Task: estimate the transition-state theory on optB88-vdW//r2SCAN+rVV10 result for the reaction O-[C3H9Si]* + Cu(dmap)2 → O-Cu(dmap)* + [C3H9Si]dmap (Cu(dmap)2 = bis(1-dimethylamino-2-propoxo)copper) at a full inhibitor layer of (dimethylamino)trimethylsilane (bound by SiMe3(NMe2) + H* → SiC3H9* + C2H7N; 2.8 per nm²), less one molecule per cell, on a-SiO2 slab with 4.1 surface OH per nm² (1.45 nm² cell, gas at 10 Pa) (remark: not checked against measurements; an unconfirmed saddle; one patch of a glass that a learned potential made; the slab has a lower form; with estimated vibrations).
Answer: log10 of the rate constant of the reaction from the adsorbed state in s⁻¹ (250 °C) -9.5

Task: estimate the transition-state theory on rev-vdW-DF2//r2SCAN+rVV10 result for the reaction [C4H9S]* + SiH3(NSi2H6) → NSi2H6* + [C4H9S]SiH3 at a full inhibitor layer of butanethiol (bound by BuSH → C4H9S* + ½ H2; 6.1 per nm²), less one molecule per cell, on clean tungsten (110) surface (1.48 nm² cell, gas at 10 Pa) (remark: not checked against measurements; from a constrained structure, not a true saddle; its electronic state is in doubt; the reference layer relaxed to a lower form; the top may be a constrained point on the way into the layer; with estimated vibrations).
Answer: log10 of the rate constant of the reaction from the adsorbed state in s⁻¹ (250 °C) -0.8

Task: estimate the transition-state theory on HSE06-D3(BJ)//r2SCAN+rVV10 result for the reaction O-H* + ZrCp(NMe2)3 → O-Zr(C5H5)(NMe2)2* + HNMe2 (ZrCp(NMe2)3 = (cyclopentadienyl)tris(dimethylamido)zirconium) at a full inhibitor layer of butanethiol (bound by BuSH + OH* → C4H9S* + H2O; 3.3 per nm²) on a-HfO2 slab with 6.7 surface OH per nm² (1.19 nm² cell, gas at 10 Pa) (remark: not checked against measurements; a surface atom is drawn up, over an unknown barrier; from a constrained structure, not a true saddle; one patch of a glass that a learned potential made; with estimated vibrations).
Answer: log10 of the rate constant of the reaction from the adsorbed state in s⁻¹ (250 °C) -6.4

Q: What does transition-state theory on rev-vdW-DF2//r2SCAN+rVV10 give for the reaction O-H* + HfCl4 → O-HfCl3* + HCl at a full inhibitor layer of aniline (bound by aniline + OH* → C6H6N* + H2O; 3.3 per nm²) on OH-terminated hexagonal La2O3(0001) at a coverage of 10.0 OH nm⁻² (1.20 nm² cell, gas at 10 Pa) (remark: not checked against measurements; from a constrained structure, not a true saddle; the slab has a lower form; the surface has many forms, and lower ones may exist; with estimated vibrations)?
A: The log10 of the rate constant of the reaction from the adsorbed state in s⁻¹ (250 °C) is 2.8.

Q: What does transition-state theory on optB88-vdW//r2SCAN+rVV10 give for the reaction [C6H5N]H* + Si2Cl6 → [C6H5N]Si(SiCl3)Cl2* + HCl at a full inhibitor layer of aniline (bound by aniline → C6H6N* + ½ H2; 4.5 per nm²), less one molecule per cell, on bare TiN(100) (1.78 nm² cell, gas at 10 Pa) (remark: not checked against measurements; from a constrained structure, not a true saddle; with estimated vibrations)?
A: The log10 of the rate constant of the reaction from the adsorbed state in s⁻¹ (400 °C) is 1.0.

Task: estimate the transition-state theory on rev-vdW-DF2//r2SCAN+rVV10 result for the reaction Ru(EtCp)2 → C14H17Ru* + H* (by C-H scission, on the surface's metal atoms; Ru(EtCp)2 = bis(ethylcyclopentadienyl)ruthenium) at a full inhibitor layer of butanethiol (bound by BuSH → C4H9S* + ½ H2; 5.7 per nm²) on Ru(0001), with a quarter layer of O in hcp hollows (2×2) (1.76 nm² cell, gas at 10 Pa) (remark: not checked against measurements; from a constrained structure, not a true saddle; with estimated vibrations).
Answer: log10 of the rate constant of the reaction from the adsorbed state in s⁻¹ (250 °C) -43.3

Q: What does transition-state theory on optB88-vdW//r2SCAN+rVV10 give for the reaction Ru(tmm)(CO)3 → Ru(tmm)(CO)2* + CO* (Ru(tmm)(CO)3 = tricarbonyl(trimethylenemethane)ruthenium) at a full inhibitor layer of 1,2,4-triazole (bound by triazole → C2H2N3* + ½ H2; 5.4 per nm²), less one molecule per cell, on clean copper (111) surface (1.48 nm² cell, gas at 10 Pa) (remark: not checked against measurements; a spectator ligand has slipped on or left its metal; from a constrained structure, not a true saddle; the inhibitors move aside, over an unknown barrier; with estimated vibrations)?
A: The log10 of the rate constant of the reaction from the adsorbed state in s⁻¹ (250 °C) is -4.7.